Simulation summary

| Crystal | Symmetry | System | Functional | Remark | Enthalpy of formation [eV atom⁻¹] |
|---|---|---|---|---|---|
| Ge3SnSi2N8 | C2 | - | DFT (r2SCAN) | doubtful: it includes the strain energy of another functional's geometry | -0.4 |
| HfPtSe₂Te₂ | Pm, no. 6 | - | optB88-vdW | doubtful: it includes the strain energy of another functional's geometry | -0.7 |
| Ga₃Al₂InSb₆ | Cm, no. 8 | - | r2SCAN+rVV10 | doubtful: it includes the strain energy of another functional's geometry | 0.1 |
| ordered Sn₀.₅Si₀.₂₅Ge₀.₂₅SSe | C2, no. 5 | - | DFT-PBEsol | - | -0.4 |
| ordered CsCl₀.₅I₀.₅ | R3̄m, no. 166 | - | DFT (LDA) | - | -2.0 |
| orthorhombic SiP | Cmc2₁, no. 36 | nanosheet, 1-layer | rev-vdW-DF2 | - | -0.1 |
| Sn2SiGeO8 | Pmmm | - | DFT (r2SCAN) | doubtful: it includes the strain energy of another functional's geometry | -2.0 |
| ThPdSn | F4̄3m, no. 216 | - | DFT (r2SCAN) | - | -1.0 |
| Ba₂CaWO₆ | I4/m, no. 87 | - | DFT (r2SCAN) | - | -3.1 |
| Bi₅SbTe₉ | Cm, no. 8 | - | PBE+D3(BJ) | - | -0.2 |
| L12 PtAu₃ | - | - | DFT-PBE | - | 0.0 |
| BN | Fmm2, no. 42 | nanosheet, 1-layer | rSCAN | doubtful: it includes the strain energy of another functional's geometry | -1.4 |